We ran r2SCAN+rVV10 on the reaction Si-N + H2S → Si-SH + H-N of one molecule with one Si-N bond in a-Si2N2O (at one 1.72 Å bond picked for a low transition state, with the attacked Si bonded to 1 O and 3 N, and the leaving N to 3 Si at angles of 87° and 122° to the bond, in the product) (remark: a learned potential made the glass; the attacked bond doesn't fully break) and found that its separation between the Si under attack and the departing N is 1.86 Å, its distance between the attacked Si and the S of the molecule is 2.28 Å, its separation of the migrating hydrogen from the molecule-derived sulfur is 2.31 Å and its distance d(N–H) between the leaving and transferred atoms is 1.04 Å.

We ran r2SCAN with HSE06 band edges on a substitutional molybdenum impurity at the zinc site (MoZn) in MgZn3Se4 (space group No. 215) (ordered alloy, elemental reference states for all atomic chemical potentials) (remark: not checked against measurements) and found that its E_form (E_F at midgap) is 2.95 eV and its most stable charge state with the Fermi level at midgap is 1 e.

When N on Se's site in orthorhombic Sb2Se3 (space group Pnma) (on the 4c site with 3 Sb neighbours at a mean 2.87 Å) is calculated with hybrid DFT (HSE06), the distance between N and its nearest neighbor Sb in the -1 charge state is 2.10 Å and the displacement of N from the lattice site in charge state -1 is 0.83 Å.

We ran LAK on r2SCAN geometries on an O atom (bonded to 2 In and 1 Ga; 2.66 Å from the defect) at an O vacancy (charge 0; the missing O was bonded to 1 In and 2 Ga; nearest metals Ga at 1.5 Å, Ga at 1.7 Å, In at 2.3 Å, In at 3.5 Å and In at 3.6 Å) in amorphous indium-gallium oxide (1:1 In:Ga) (remark: such values missed their lab check; a learned potential made the glass) and found that its ¹⁷O quadrupole coupling C_Q (eQV_zz/h) is 5.52 MHz.